Calculated properties

At the r²SCAN with semicore states level, an O atom (bonded to 1 In and 3 Zn at 1.93 to 2.21 Å) in amorphous In-Zn oxide (In:Zn = 1:2) (defect-free, quenched sample 5) (remark: such values missed their lab check; a learned potential made the glass; the sign means little, as η is near 1) shows a ¹⁷O quadrupole coupling constant (C_Q) of 2.08 MHz.